Calculated properties

Compound & Symmetry & System & Functional & Remark & Calculated electronic band gap [eV] \\
\hline
zinc tin nitride & R$\bar{3}$m & - & DSH & - & 1.71 \\
tetranickel nitride & Pm$\bar{3}$m & (001) in-plane biaxial strain of +2.4% & DFT (r2SCAN) & - & 0.00 \\
potassium metaborate & I$\bar{4}$2d & - & hybrid DFT (HSE06) & - & 8.28 \\
ordered In$_{1.5}$Al$_{0.5}$S$_3$ & Cm & under 4 GPa & HSE06+D3 & - & 1.35 \\
AgCu$_2$SbTe$_4$ & I$\bar{4}$2m & (110) in-plane biaxial strain of -1.5% & hybrid DFT (HSE06) & doubtful & 0.33 \\
BeBr$_2$I$_2$Zn & C2 & - & DFT (LDA) & - & 3.45 \\
ordered Mg$_{0.6}$Zn$_{0.4}$O & R$\bar{3}$m & (0001) in-plane biaxial strain of +1.6% & hybrid DFT (HSE06) & - & 4.56 \\
Te$_4$VW & P$\bar{6}$m2 & - & r2SCAN0 & - & 1.05 \\